First-principles data

With DFT (r2SCAN), we obtain for a Zn atom (bonded to 4 O; 3.86 Å from the defect) at interstitial H (charge -1; as a hydroxyl; nearest metals Ga at 2.2 Å, Ga at 2.5 Å, Zn at 2.6 Å, Zn at 2.6 Å and Zn at 2.9 Å) in amorphous Ga-Zn oxide (Ga:Zn = 1:5) (remark: not checked against measurements; a learned potential made the glass; it may ionize in a larger cell; metals trap two of the electrons, and in HSE06 such forms are almost never as stable as charge +1; without the cell's charged background, about 0.2 eV higher per unit of positive charge; with the core hole its sign may differ) an initial-state Zn 1s binding-energy shift (relative to its element's mean in the defect-free film) of 0.31 eV and an initial-state Zn 1s binding-energy shift (relative to the same atom without the defect) of 0.09 eV.
Calculations on a Zn atom (with a share of the trapped electrons; neighbours O at 2.03, 2.10 and 2.16 Å; nearest metal Ga at 2.45 Å; 1.16 Å from the defect) at an O vacancy (charge 0; the missing O was bonded to 1 Ga and 3 Zn; nearest metals Zn at 1.2 Å, Ga at 1.4 Å, Zn at 3.0 Å, Zn at 3.2 Å and Ga at 3.2 Å) in a-In–Ga–Zn–O with cation ratio In:Ga:Zn = 1:3:2 with DFT (r2SCAN) (remark: not checked against measurements; a learned potential made the glass; includes a lasting rearrangement of the glass; with the core hole its sign may differ) yield an initial-state Zn 1s binding-energy shift (relative to its element's mean in the defect-free film) of 0.93 eV and an initial-state Zn 1s binding-energy shift (relative to the same atom without the defect) of 0.27 eV.
Calculations on a Zn atom (bonded to 4 O; 3.85 Å from the defect) at interstitial H (charge -1; as H on metal; nearest metals Zn at 1.7 Å, In at 1.9 Å, Zn at 2.8 Å, Zn at 3.0 Å and Zn at 3.4 Å) in amorphous In-Zn-O with In:Zn = 2:1 with DFT (r2SCAN) (remark: not checked against measurements; a learned potential made the glass; usually not the lowest form at this charge; includes a lasting rearrangement of the glass; without the cell's charged background, about 0.2 eV higher per unit of positive charge; with the core hole its sign may differ) yield an initial-state Zn 1s binding-energy shift (relative to its element's mean in the defect-free film) of -0.11 eV and an initial-state Zn 1s binding-energy shift (relative to the same atom without the defect) of -0.41 eV.
With DFT (r2SCAN), we obtain for a Zn atom (bonded to 4 O; 3.81 Å from the defect) (the lower in shift of 2 such) at an O vacancy (charge 0; the missing O was bonded to 2 Ga and 1 Zn; nearest metals Ga at 1.4 Å, Ga at 1.7 Å, Zn at 2.1 Å, Ga at 3.5 Å and Ga at 3.8 Å) in amorphous Ga-Zn oxide (Ga:Zn = 2:1) (remark: not checked against measurements; a learned potential made the glass; with the core hole its sign may differ) an initial-state Zn 1s binding-energy shift (relative to its element's mean in the defect-free film) of -0.12 eV and an initial-state Zn 1s binding-energy shift (relative to the same atom without the defect) of 0.04 eV.